[DFT (r2SCAN)] MgZn₄O₅ (space group R3m), -0.5% biaxial strain in the (0001) plane: hole eff. mass (directional harmonic avg.) = 0.719 m_0
[DFT-PBE] Sb₂OTe₂, 2D sheet, +0.75% biaxial strain in its plane: hole eff. mass (directional harmonic avg.) = 0.479 m_0, energy relative to the unstrained structure = 0.593 meV per atom, mean in-plane 2D stress (positive = tensile) = 0.289 N/m
[PBE+D3(BJ)] Lu₂PCl₂Br (space group P2/m) (remark: doubtful): hole eff. mass (directional harmonic avg.) = 2.300 m_0
[DFT (LDA)] LuAP (space group R3̄) (remark: doubtful): hole eff. mass (directional harmonic avg.) = 1.744 m_0
[DFT-PBE] Al₄P₂BiSb (space group Pmm2) (remark: doubtful: the gap is so narrow that the bands may be inverted): hole eff. mass (directional harmonic avg.) = 0.331 m_0
[DFT-PBE] titanium orthosilicate (space group Cmmm): hole eff. mass (directional harmonic avg.) = 1.859 m_0
[WC] GaInO₃ (space group R3c): hole eff. mass (directional harmonic avg.) = 1.504 m_0
[DFT (LDA)] silicon dioxide (space group P2₁3) (remark: doubtful): hole eff. mass (directional harmonic avg.) = 2.809 m_0
[GLLB-SC] Pb₃GeSSe₂Te, 2D sheet, +0.75% uniaxial strain along a shortest lattice vector: hole eff. mass (directional harmonic avg.) = 0.276 m_0
[DFT-PBEsol] LaBiAl₂O₆ (space group I4̄2m) (remark: doubtful): hole eff. mass (directional harmonic avg.) = 1.217 m_0
[DFT-PBE] PbHgSSe (space group P3m1) (remark: doubtful: the gap is so narrow that the bands may be inverted): hole eff. mass (directional harmonic avg.) = 0.165 m_0
[mBJ] InGa2Sb3 (space group Imm2): hole eff. mass (directional harmonic avg.) = 0.087 m_0